Simulation summary

Formula  Symmetry  Case  measured  Method  Remark  Result
trigonal ordered In$_{0.25}$Ga$_{0.5}$Al$_{0.25}$P  P3m1  -  -  GFN1-xTB (tight binding)  -  lowest zone-center optical phonon frequency (negative if imaginary) 46.04 cm-1
ZrSn2Te6  C2/m  -  -  rVV10  -  density 6.149 g cm⁻³; nearest-neighbor distance averaged over all atoms 3.005 Å; lattice parameter a 14.29 Å; cell length b 4.165 Å; c-axis length 10.04 Å; conventional unit cell angle β 98.19 °
cubic CaZnAg$_{4}$ intermetallic  F$\bar{4}$3m  -  -  DFT-PBEsol  -  density of states N(E) averaged over approximately E$_{F}$ ± 0.2 eV 0.516 states/eV per atom; modulus of rigidity (Hill average) 18.31 GPa; E$_{Hill}$ 51.01 GPa; elastic tensor component C$_{11}$ 100.7 GPa; elastic tensor component C$_{12}$ 68.74 GPa; elastic tensor component C$_{44}$ 20.06 GPa
orthorhombic CoNi$_{5}$ intermetallic  Cmmm  at the lattice parameters of CoCu$_{5}$  -  DFT-r2SCAN  -  nearest-neighbor distance averaged over all atoms 2.506 Å; Ni-site bond length averaged over the 12 nearest neighbours 2.536 Å
trigonal silver lithium zinc telluride AgLiZnTe$_{2}$  P3m1  -  -  SevenNet-l3i5 (machine-learned potential)  -  average volume per atom 25.5 Å^3/atom
L12 CoPt$_{3}$  -  biaxial ε$_{∥}$ = -3%, (001) plane  -  PET-OMat-S (machine-learned potential)  -  lowest zone-center optical phonon frequency (negative if imaginary) 94.53 cm-1
orthorhombic indium gallium aluminum phosphide InGaAlP$_{3}$  Cmc2$_{1}$  -  -  DFT-PBEsol  -  lowest zone-center optical phonon frequency (negative if imaginary) 51.49 cm-1
orthorhombic Ga$_{2}$In$_{2}$BN$_{5}$  Imm2  -  -  DD-RSH-CAM  -  calculated bandgap 2.07 eV
MgSe  P42/mnm  -0.8% biaxial strain in the (100) plane  -  r2SCAN+D3(BJ)  -  average volume per atom 26.9 Å^3/atom
VGeSb  I4mm  -  -  PET-OMAD-S (machine-learned potential)  -  modulus of rigidity (Hill average) 76.03 GPa; E$_{Hill}$ 186.6 GPa; elastic tensor component C$_{11}$ 203.1 GPa; elastic tensor component C$_{12}$ 75.65 GPa; elastic tensor component C$_{13}$ 72.09 GPa; elastic tensor component C$_{33}$ 182.3 GPa
tetragonal AgAlGeS$_{4}$  I$\bar{4}$  -  -  DFT-HSE06  -  lattice parameter a 5.772 Å; c-axis length 9.669 Å; density 3.461 g cm⁻³; nearest-neighbor distance averaged over all atoms 2.279 Å
ScPtCuIn  F-43m  on the lattice of ScPtPdIn  -  DFT (LDA)  -  density of states N(E) averaged over approximately E$_{F}$ ± 0.2 eV 0.518 states/eV per atom; mean Fermi speed 5.582 10⁵ m/s
tetragonal CoNiHg$_{2}$ intermetallic  P4/mmm  -  -  r2SCAN+rVV10  not the ground state  net spin moment 0.44 μB/atom
orthorhombic potassium thallium chloride K$_{2}$TlCl$_{3}$  Immm  biaxial ε$_{∥}$ = +1%, (100) plane  -  DSH  -  calculated smallest valence-to-conduction band gap at the same k-point 6.648 eV
Cd4HgSe5  I-4m2  -  -  PET-OMat-S (machine-learned potential)  -  lowest zone-center optical phonon frequency (negative if imaginary) 23.83 cm-1; average lattice thermal conductivity at 300 K 2.217 W/(m K); κ$_{L}$ (⊥ c, 300 K) 2.525 W/(m K); direction-averaged lattice contribution to the thermal conductivity at 300 K with every element isotopically pure 2.236 W/(m K)
Ba2AuO3  Immm  -  -  DFT-r2SCAN  -  enthalpy of formation -2.04 eV/atom
Mg2Al2S3Te2  P-3m1  at 1.5 GPa  -  DD-RSH-CAM+SOC  -  calculated bandgap 2.95 eV
tetragonal cadmium sulfide CdS  P4$_{2}$/mnm  -  CdS (P63mc): thermal conductivity 20 W/(m K) (300 K, approximate); CdS (greenockite, P63mc): thermal conductivity 14 W/(m K) (in the basal plane); CdS (wurtzite, P63mc): thermal conductivity 0.2 W/(cm K) (along c)  DFT-PBEsol  -  lowest zone-center optical phonon frequency (negative if imaginary) 18.43 cm-1; average lattice thermal conductivity at 300 K 6.463 W/(m K); κ$_{L}$ (⊥ c, 300 K) 5.787 W/(m K); c-axis lattice thermal conductivity at 300 K 7.816 W/(m K); direction-averaged lattice contribution to the thermal conductivity at 300 K with every element isotopically pure 6.632 W/(m K)
orthorhombic iron carbide FeC$_{2}$  Cmmm  at the lattice parameters of FeB$_{2}$  -  DFT-HSE06  -  net spin moment 0.67 μB/atom
monoclinic ordered Cs$_{0.5}$Rb$_{0.5}$GeF$_{3}$  Pm  at the lattice parameters of CsKGe$_{2}$F$_{6}$  -  r2SCAN+D3(BJ)-ATM+SOC  -  calculated bandgap 3.91 eV
NaSrHgBi  F-43m  -  -  vdW-DF2  -  calculated bandgap 0.46 eV
trigonal Sb$_{3}$AlN$_{3}$P  P3m1  at the lattice parameters of In$_{3}$AlN$_{3}$P  -  DFT-r2SCAN  -  density of states N(E) averaged over approximately E$_{F}$ ± 0.2 eV 0.313 states/eV per atom
trigonal ordered Rb$_{0.5}$K$_{2.5}$P  P3m1  biaxial ε$_{∥}$ = +0.75%, (0001) plane  -  DFT-r2SCAN  -  calculated bandgap 0.53 eV
Ca8SnGeP2  I4/mmm  -  -  MACE-MPA-0 (machine-learned potential)  -  enthalpy of formation -0.75 eV/atom